Simulation summary

According to r2SCAN, Ti at the Σ3 (112)[1-10] symmetric tilt grain boundary in fcc Ir (substituting for Ir, 5.52 solute atoms per nm²) (remark: the solute's site lies off the boundary plane) has a shortest Ti-Ir distance of 2.67 Å, a shortest Ti-Ti distance of 2.72 Å, a Bader charge of the Ti solute of 1.53 e and an expansion normal to the boundary, relative to the clean one of -0.01 Å.